Calculated properties

PBEsol, with HSE06's band energies gives samarium oxysulfide (P-3m1) a hole transport relaxation time τh of 9 fs, a hole mobility parallel to the c axis of a uniaxial crystal of 5 cm²/(V s), a hole mobility along the highest-mobility axis (full matrix elements) of 18 cm²/(V s), a magnitude of the Seebeck coefficient at a hole concentration of 10¹⁸ cm⁻³ in that model of 560 μV K⁻¹, a hole density-of-states effective mass (HSE06 bands) of 2.63 m_0 and a μn in the basal plane of a hexagonal, trigonal or tetragonal structure of 52 cm²/(V s).